DFT results

With r²SCAN, we obtain for WPd₅Cu₄ in P4/mmm, tetragonal an average QTAIM atomic volume of W of 14.3 Å³, an average QTAIM atomic volume of Pd of 15.5 Å³ and an average QTAIM atomic volume of Cu of 11.1 Å³.